Computed values

At the r2SCAN level, AgInSe2 (space group P3m1) (remark: doubtful: the average over energy may be far from the value at the Fermi level itself, and can even change the other way) shows a density of states within about 0.2 eV of the Fermi energy of 0.165 states/eV per atom. At the MS-PBEl level, Mn3Ir (space group P63/mmc, hexagonal) shows a density of states within about 0.2 eV of the Fermi energy of 1.038 states/eV per atom. According to r2SCAN, Zr4RhFe (space group I422) has a density of states within about 0.2 eV of the Fermi energy of 0.875 states/eV per atom. According to WC, Mn2CoPb3 (space group Cmmm, orthorhombic) has a density of states within about 0.2 eV of the Fermi energy of 1.001 states/eV per atom, a spin polarisation in the vicinity of the Fermi level of -19.82 % and a largest on-site spin moment of 2.634 μB. According to r²SCAN+SOC, Ba2Ga3Al4Ge (space group P-4m2, tetragonal) has a density of states within about 0.2 eV of the Fermi energy of 0.200 states/eV per atom. According to r2SCAN, Ti4TaCrB4 (space group P3m1, trigonal) (at the lattice parameters of Ti4TaCrC4) has a density of states within about 0.2 eV of the Fermi energy of 0.562 states/eV per atom, a spin polarisation in the vicinity of the Fermi level of 8.47 % and a largest on-site spin moment of 1.753 μB. At the r2SCAN level, Mg2Co2Ge (space group P4/mbm, tetragonal) shows a density of states within about 0.2 eV of the Fermi energy of 0.419 states/eV per atom, a spin polarisation in the vicinity of the Fermi level of 34.10 % and a largest on-site spin moment of 0.574 μB. According to PBEsol, Mn3N (space group P6322, hexagonal) ((10-10) biaxial strain, ε = +1.6%) (remark: doubtful) has a density of states within about 0.2 eV of the Fermi energy of 1.310 states/eV per atom, a spin polarisation in the vicinity of the Fermi level of 8.96 %, a largest on-site spin moment of 1.457 μB, an elastic strain energy of 4.612 meV/atom and a mean in-plane stress σ_∥ (positive = tensile) of 4.399 GPa.